* Ag-doped tetragonal (P42/nmc) ZrO2 with Ag on 6.25% of cation sites and compensating vacancies on 4.69% of O sites, stress-free, one quasi-random Zr30Ag2O61 cell: HSE06 (remark: not checked against measurements; the tetragonal cell is distorted, and is tetragonal only on average) calculated VBM–CBM gap (counting any defect levels) 4.63 eV
* amorphous In-Ga-Zn oxide (In:Ga:Zn = 2:3:1), In atom (bonded to 6 O; 3.66 Å from the defect) at interstitial H (charge -1; as H on metal; nearest metals Zn at 1.6 Å, Ga at 1.9 Å, Zn at 2.3 Å, Ga at 2.8 Å and Ga at 3.0 Å): r2SCAN (remark: such values missed their lab check, which had only other elements; a learned potential made the glass; usually not the lowest form at this charge; the sign means little, as η is near 1) ¹¹⁵In quadrupolar coupling constant C_Q 223 MHz, asymmetry ηQ of the quadrupole coupling tensor 0.90
* RhCl(CO)* → RhCl* + CO* on Rh(111) precovered with 4.0 I atoms/nm², 1.01 nm² cell: harmonic transition-state theory on r2SCAN+rVV10//rev-vdW-DF2 (remark: the same calculation in rev-vdW-DF2 missed its lab check on clean surfaces' barriers; the barrier may be too high, as the path starts above the reactants' lowest state; the saddle has no imaginary mode on a rigid slab; the slab's lower magnetic state isn't used) decadic logarithm of the forward rate coefficient in s⁻¹ at 200 °C 5.5, decadic logarithm of the forward rate coefficient in s⁻¹ at 300 °C 6.7, decadic logarithm of the forward rate coefficient in s⁻¹ at 400 °C 7.6, common logarithm of the rate constant of the back reaction in s⁻¹ per site, at 300 °C and unit coverages 8.3
* Mg/O co-substituted wurtzite Al0.67Sc0.33N (4.17% of cation sites Mg, 4.17% of anion sites O), stress-free, one quasi-random Al30Sc16Mg2N46O2 cell: LDA (remark: not checked against measurements) a-axis lattice constant 3.266 Å, unit-cell parameter c 4.867 Å
* CH3CH2CHC adsorbed on Ni(111): rev-vdW-DF2 minimum adsorbate–surface C–Ni distance 1.84 Å, longest intra-adsorbate C-C bond length 1.53 Å
* diamond cubic Si (Fd-3m), B on Si's site next to interstitial Fe, charge 0, spin 3/2, about C3v symmetry, nucleus: Si with 4 Si at 2.36 to 2.47 Å and 1 Fe at 2.41 Å, 2.41 Å from the atom with the most spin, mean of 3 alike: HSE06 (remark: the isotropic part lacks core polarization) smallest-magnitude principal value of the ²⁹Si hyperfine tensor -1.06 MHz, ²⁹Si A-tensor principal component of second-largest magnitude -3.88 MHz, silicon-29 hyperfine interaction along the principal axis of strongest coupling -6.93 MHz
* O vacancy near the Al2O3/4H-SiC(0001) interface, 0.5 Å into the amorphous Al2O3 from interface 2, the C face, (000-1), of 4H-SiC against Al2O3, at a site bonded to 1 Al + 1 C: HISS (remark: one site in one model; the same calculation in HSE06 missed its lab check) +1/0 CTL referenced to the 4H-SiC VBM 0.46 eV
* cubic NiAl (Pm-3m), [001](110) slip, under 2% tensile biaxial strain in the plane: r2SCAN (remark: not checked against measurements) unstable stacking energy, atoms relaxed laterally as well as along the fault normal 785 mJ/m², fractional slip displacement at the energy maximum, with lateral as well as normal relaxation 0.3
* zinc-blende AlAs (F-43m), vacancy on As's site, charge +1: HSE06 (remark: a lower structure may have been missed; this charge state may not be the stable one) radial distance r from the vacancy site to each of the 4 nearest Al atoms 2.41 Å
* ZrO2 (polar orthorhombic Pca2₁) doped with Mn on 3.12% of the cation sublattice and charge-balanced by vacancies on 1.56% of O sites, stress-free, one quasi-random Zr31MnO63 cell, uniform polarization reversal with oxygen crossing the cation planes, through Pbcm: PBEsol (remark: not checked against measurements) ferroelectric switching barrier 129.0 meV per formula unit, E_reversed − E_initial (dopants fixed in place) 0.0 meV per formula unit, c-axis spontaneous polarization, half the polarization change on switching 65.3 μC/cm2
* short-circuited Zr/wz-AlN/Zr heterostructure with all layers (0001)-oriented, 8 cation planes thick, hcp Zr strained to fit the film, single domain: r2SCAN+rVV10 (remark: not checked against measurements; an electrode reconstructed; an interface reacted) Ez in the film (+z along the out-of-plane polarization) 3.0 MV/cm
* amorphous Ta2O5 with 4.7 OH per nm², reaction MoO2Br2 → MoO2Br* + Br*, 1.27 nm² cell: optB88-vdW//r2SCAN+rVV10 (remark: not checked against measurements; one patch of a glass that a learned potential made; other bonds change too; the slab has a lower form) annealed-surface reaction energy, separated reactants to adsorbed products -2.02 eV